First-principles data

Formula	Symmetry	Method	Remark	ΔE_mix vs. Fm-3m LiH and Fm-3m LiI [meV/atom]
Li4HI3	Pm-3m	LDA	doubtful: the cell and its end members may not have kept one structure	175.6